Calculated properties

| compound | symmetry | theory | average volume per atom [Å³ per atom] |
|---|---|---|---|
| ordered Cd$_{0.5}$Zn$_{0.5}$Se | P$\bar{4}$m2, #115 | r²SCAN+rVV10 | 25.3 |